Computed values

| compound | symmetry | theory | largest normal-mode wavenumber at the simulation cell's Brillouin-zone center [1/cm] |
|---|---|---|---|
| rubidium platinum selenide Rb2PtSe2 | Immm, orthorhombic | r²SCAN | 210.9 |